Calculated properties

## zinc-blende GaAs (F-43m), point defect V_Ga, charge -1, spin 1, about C3v symmetry, nucleus: As with 4 Ga at 2.45 to 2.48 Å, 4.13 Å from the atom with the most spin, mean of 6 alike
r2SCAN on HSE06 geometries results
remark: probably depends on the cell's size; the isotropic part lacks core polarization; in a test radical the isotropic part was over 25% off the all-electron value
⁷⁵As isotropic hfcc: 11.1 MHz
b(⁷⁵As) (anisotropic hf term, A∥ = a + 2b): 8.64 MHz